{"compound": "Cu2O(100) with 5.6×10¹⁴ cm⁻² bridging OH (copper native oxide model)", "system": "reaction O-H* + Ru(tmm)(CO)3 → O-Ru(CO)3(tmm·H)* (Ru(tmm)(CO)3 = tricarbonyl(trimethylenemethane)ruthenium) at a full inhibitor layer of bis(dimethylamino)dimethylsilane (bound by SiMe2(NMe2)2 + H* → SiC4H12N* + C2H7N; 1.4 per nm²), A = 1.43 nm² per cell", "method": "HSE06-D3(BJ)//r²SCAN+rVV10", "remark": "not checked against measurements", "transition-state energy (relative to the separated reactants) [eV]": 0.97, "activation barrier (from the adsorbed state) [eV]": 1.68, "shift of the transition-state energy by the inhibitor (inhibited less uninhibited surface, each at its best site) [eV]": 0.66, "reaction energy (from the separated reactants to the adsorbed products) [eV]": 0.46}
{"compound": "a-SiO2 with a surface OH coverage of 4.1 per nm²", "system": "reaction Ru(tmm)(CO)3 → Ru(tmm)(CO)2* + CO (Ru(tmm)(CO)3 = tricarbonyl(trimethylenemethane)ruthenium) at a full inhibitor layer of 1,2,4-triazole (bound by triazole + OH* → C2H2N3* + H2O; 3.4 per nm²), less one molecule per cell,, A = 1.45 nm² per cell", "method": "ωB97M-V//r²SCAN+rVV10", "remark": "not checked against measurements; one patch of a glass that a learned potential made; the slab has a lower form", "transition-state energy (relative to the separated reactants) [eV]": 1.09, "activation barrier (from the adsorbed state) [eV]": 1.78, "shift of the transition-state energy by the inhibitor (inhibited less uninhibited surface, each at its best site) [eV]": 0.25, "reaction energy (from the separated reactants to the adsorbed products) [eV]": 0.67, "reaction energy (from the separated reactants to the separated products) [eV]": 0.96}
{"compound": "bare Si(100), with buckled dimers (p(2×2))", "system": "reaction SiMe3Cl → SiMe3* + Cl* (dissociative adsorption), A = 1.18 nm² per surface cell", "method": "transition-state theory on rev-vdW-DF2//r²SCAN+rVV10", "remark": "r2SCAN+rVV10 missed its lab check on barriers", "log10 of the rate constant of crossing the barrier in s⁻¹ (from the adsorbed state, 300 °C)": 8.5, "log10 of the rate constant of crossing the barrier in s⁻¹ (from the adsorbed state, 400 °C)": 9.0}
{"compound": "the reaction SiN(C(CH3)(NCH(CH3)2))(CH(CH3)2)* → iPr-amd* + Si* on Cu(111)", "system": "iPr-amd: N,N'-diisopropylacetamidinate", "method": "harmonic transition-state theory on RPBE//rev-vdW-DF2", "log10 of the forward rate constant in s⁻¹ (200 °C)": -1.8, "log10 of the forward rate constant in s⁻¹ (300 °C)": 0.7, "log10 of the forward rate constant in s⁻¹ (400 °C)": 2.4, "log10 of the backward rate constant in s⁻¹ (300 °C, per site at unit coverages)": 9.5}
{"compound": "alpha-Al2O3", "space_group": "#167", "system": "W_i defect", "method": "HSE", "remark": "a lower state may be missing; spin-orbit coupling matters here, and is left out; less sure for a partly filled d or f shell; the host's gap may be too narrow; the guest may have taken a host atom's site; this method missed its lab check", "transition level above valence band (+5/+4) [eV]": 1.90, "transition level below conduction band (+5/+4) [eV]": 6.21, "transition level above valence band (+4/+3) [eV]": 3.08, "transition level below conduction band (+4/+3) [eV]": 5.03, "transition level above valence band (+3/+2) [eV]": 4.62, "transition level below conduction band (+3/+2) [eV]": 3.49}
{"compound": "gaseous TiCl(OEt)⁻", "system": "doublet, anion of: chloro(ethoxo)titanium", "method": "ωB97X-D3(BJ)", "zero-point energy [eV]": 1.923}
{"compound": "wurtzite GaN", "space_group": "P63mc", "system": "Ni on Ga's site, charge 0, spin 3/2, about C3v symmetry, nucleus: Ga with 4 N at 1.94 to 1.95 Å, 3.18 Å from the atom with the most spin, mean of 6 alike", "method": "DD-PBE0 on HSE06 geometries", "remark": "the isotropic part lacks core polarization", "isotropic ⁶⁹Ga hyperfine coupling a [MHz]": -1.95, "axial ⁶⁹Ga hyperfine coupling b (A∥ = a + 2b) [MHz]": 0.94}
{"compound": "bare (001) face of TiSi2 in the C54 structure (Strukturbericht notation)", "system": "MoCl5 adsorbed on a full inhibitor layer of aniline (bound by aniline → C6H6N* + H*; 4.5 per nm²), less one molecule per cell,, A = 1.57 nm² per cell", "method": "transition-state theory on r²SCAN+rVV10", "remark": "not checked against measurements; the slab has a lower form; with estimated vibrations", "Arrhenius activation energy of molecular desorption (400 °C) [eV]": 2.24, "log10 of the prefactor of molecular desorption in s⁻¹ (400 °C)": 19.4, "log10 of the rate constant of molecular desorption in s⁻¹ (250 °C)": -2.3, "log10 of the rate constant of molecular desorption in s⁻¹ (400 °C)": 2.6, "log10 of the rate constant of molecular desorption in s⁻¹ (550 °C)": 5.6}
{"compound": "gas-phase reaction e + C2F5 → C2F4 + F⁺ + 2e", "system": "parent molecule: pentafluoroethyl radical", "method": "ωB97M-V//ωB97X-D3(BJ)", "remark": "not checked against measurements", "thermochemical threshold energy at 0 K [eV]": 20.54}
{"compound": "ZB GaAs", "system": "K_Ga defect, defect charge -2, K in a relaxed off-site position, scattering by free carriers excluded, 1e20 defects per cm³", "method": "r²SCAN + T-matrix and Boltzmann transport", "remark": "this method missed its lab check on dopants that give free carriers; the defect's scattering is probably a little low; rough, as an atom is too loosely held to be harmonic", "lattice thermal conductivity at 300 K (with only the defect's force-constant change) [W/(m K)]": 15.3}
{"compound": "ring-opening step cyclo[CCHCHCHCH]* -> CHCHCHCHC* on the Ir(211) surface", "method": "harmonic transition-state theory on r²SCAN+rVV10//rev-vdW-DF2", "remark": "the same calculation in rev-vdW-DF2 missed its lab check on barriers", "log10 of the forward rate constant in s⁻¹ (200 °C)": 2.0, "log10 of the forward rate constant in s⁻¹ (300 °C)": 4.0, "log10 of the forward rate constant in s⁻¹ (400 °C)": 5.3, "log10 of the backward rate constant in s⁻¹ (300 °C)": 2.4}
{"compound": "CH2C(C)CH2(ads) → CH2C(C)CH(ads) + H(ads) on the Ru(10-15) surface", "method": "harmonic transition-state theory on r²SCAN+rVV10//rev-vdW-DF2", "remark": "the same calculation in rev-vdW-DF2 missed its lab check on barriers", "log10 of the forward rate constant in s⁻¹ (200 °C)": 1.4, "log10 of the forward rate constant in s⁻¹ (300 °C)": 3.5, "log10 of the forward rate constant in s⁻¹ (400 °C)": 5.0, "log10 of the backward rate constant in s⁻¹ (300 °C, per site at unit coverages)": 7.0}
{"compound": "InP", "space_group": "F-43m", "system": "In on P's site at the P core of the perfect 60° dislocation, Burgers vector 1/2⟨110⟩, line along ⟨110⟩, glide plane (111), core structure: glide set, with a 5/7 ring and a single period, one defect per 16.7 Å of line", "method": "r²SCAN", "remark": "this method missed its lab check in Si; includes the potential of a charged line, which depends on the cell", "binding energy to the dislocation (positive if they attract, Fermi level 0.53 eV above the valence band) [eV]": 2.88, "binding energy to the dislocation (positive if they attract, Fermi level 0.89 eV above the valence band) [eV]": 2.24}
{"compound": "amorphous InGaZnO4 surface with 6.9 OH nm⁻²", "system": "etch step HF(g) → F (on 1 In) + H (on 1 O) (HF splitting its H-F bond, starting over Zn and O), surface area of 1.16 nm² per cell", "method": "RPBE//r²SCAN+rVV10", "remark": "not checked against measurements; one patch of a glass that a learned potential made; the surface is metastable, as it has a lower form", "activation barrier (from the adsorbed state) [eV]": 0.31, "transition-state energy (relative to the separated reactants) [eV]": -0.20, "reverse barrier [eV]": 0.19}
{"compound": "a shorted capacitor of wurtzite Al0.67Sc0.33N (0001) between Ti-ended TiN(111) electrodes", "system": "8 cation planes thick, ordered alloy with zigzag chains of the rarer cation, at -1% biaxial strain, rock-salt TiN strained to fit the film, abrupt single-domain model", "method": "r²SCAN+rVV10", "remark": "not checked against measurements; the electrode is strained by up to 6.5%", "out-of-plane zero-field polarization of the structure in the film's middle (counted from the layered hexagonal structure) [μC/cm²]": 118.5, "electric displacement field in the film's middle [μC/cm²]": 121.6, "out-of-plane strain in the film's middle (relative to the bulk at the same in-plane lattice) [%]": 0.7}
{"compound": "4H-SiC", "system": "(C_i + O_i) complex, 4H polytype, charge -1, spin 1/2, about Cs symmetry, nucleus: Si with 4 C at 1.82 to 1.93 Å and 1 O at 1.93 Å, 1.82 Å from the atom with the most spin", "method": "r²SCAN on HSE06 geometries", "net spin on the atom (in its Voronoi cell) [electrons]": 0.021}
{"compound": "a-GaZnO (Ga:Zn = 1:1)", "system": "O atom (bonded to 1 Ga and 2 Zn; 2.99 Å from the defect) (the lower in shift of 2 such) at an O vacancy holding one H (charge -1; as H on metal; the missing O was bonded to 2 Ga and 2 Zn; nearest metals Zn at 1.9 Å, Ga at 2.1 Å, Ga at 2.1 Å, Zn at 2.2 Å and Zn at 3.2 Å)", "method": "r²SCAN", "remark": "not checked against measurements; a learned potential made the glass; metals trap two of the electrons, and in HSE06 such forms are almost never as stable as charge +1; without the cell's charged background, about 0.2 eV higher per unit of positive charge; with the core hole its sign may differ", "initial-state O 1s binding-energy shift (relative to its element's mean in the defect-free film) [eV]": -0.53, "initial-state O 1s binding-energy shift (relative to the same atom without the defect) [eV]": -0.16}
{"compound": "asymmetric 35.4° grain boundary (1 -4 1)/(-11 -4 5) (Σ27) in bcc Ta", "method": "LAK + Landauer transport", "remark": "the same calculation in r2SCAN missed its lab check", "specific resistance [fΩ m²]": 0.959, "mean electron reflection probability (incident from the (1 -4 1) grain) [%]": 61.6, "mean electron reflection probability (incident from the (-11 -4 5) grain) [%]": 61.2, "Landauer conductance per area [×10¹⁵ S/m²]": 0.6404}
{"compound": "atomic N on beta-Si3N4(0001) with 6.0 NH2/nm² and 6.0 NH/nm²", "system": "coverage 0.67 per nm², reacted: NH (with H from the surface, on N)", "method": "RPBE-D3//r²SCAN+rVV10", "remark": "not checked against measurements; other products may be lower", "reactive adsorption energy from the gas (negative if exothermic) [eV]": -2.89}
{"compound": "B3 AlSb", "system": "Ni_i defect", "method": "r²SCAN+rVV10 with HSE06 band edges", "remark": "a lower state may be missing", "zero phonon line (hole capture at charge -2) [eV]": 1.37, "relaxation energy (hole capture at charge -2) [eV]": 0.17, "mean phonon energy (hole capture at charge -2) [meV]": 33, "lower bound on the Huang Rhys factor (hole capture at charge -2)": 5.2, "classical barrier to nonradiative capture (hole capture at charge -2) [eV]": 2.14, "emission width at 300 K (hole capture at charge -2) [eV]": 0.23}
{"compound": "C", "space_group": "#227", "system": "intrinsic stacking fault (ISF) on (111), εzz = +3% (z ∥ plane normal), enthalpy at the corresponding fixed σzz", "method": "PBEsol on r²SCAN geometries", "remark": "not checked against measurements", "fault energy [mJ/m²]": 76.2}
{"compound": "adsorbed molybdenum cluster of 4 atoms on single-layer WSe2", "system": "minimum-energy configuration found, non-reacted with the surface", "method": "r²SCAN+rVV10", "remark": "this method missed its lab check; rests on an intact structure that is metastable against reacting with the surface", "binding energy per atom against isolated adatoms (positive if bound) [eV]": 1.85, "energy to detach one atom as an isolated adatom [eV]": 3.04, "energy per atom relative to the bulk metal [eV]": 3.41, "binding energy per atom against free atoms (positive if bound) [eV]": 2.58, "energy to split into adsorbed clusters of 2 and 2 atoms [eV]": 2.94}
{"compound": "gaseous RuF(OH)", "system": "name: fluoro(hydroxo)ruthenium", "method": "ωB97M-V without VV10//ωB97X-D3(BJ)", "dipole moment [D]": 2.18}
{"compound": "wurtzite ZnO", "system": "As_Zn defect, charge +2, spin 1/2, about C3v symmetry, nucleus: O with 1 As at 1.79 Å and 3 Zn at 2.16 Å, 1.79 Å from the atom with the most spin", "method": "PBEsol on HSE06 geometries", "remark": "this charge is never the stable one", "isotropic ¹⁷O hyperfine coupling a [MHz]": -68.3, "axial ¹⁷O hyperfine coupling b (A∥ = a + 2b) [MHz]": -8.98, "quadrupole coupling eQVzz/h of ¹⁷O [MHz]": -6.01, "net spin on the atom (in its Voronoi cell) [electrons]": 0.058}